| Formula | Symmetry | Theory | Surface formation energy [J/m2] |
|---|---|---|---|
| yavapaiite-type BaGe(PO4)2(100) surface | - | r2SCAN | 0.91 |
| Ca2Zn7Ga(010) surface | Amm2, #38 | r2SCAN | 0.98 |